DFT results

3C-SiC, Ni_Si
functional: r²SCAN
d_NN(Ni–C) at q = +1: 1.92 angstrom
distance of the Ni atom from the lattice site, charge +1: 0.03 angstrom
d_NN(Ni–C) at q = 0: 1.95 angstrom
distance of the Ni atom from the lattice site, charge 0: 0.01 angstrom
d_NN(Ni–C) at q = -1: 1.98 angstrom
distance of the Ni atom from the lattice site, charge -1: 0.00 angstrom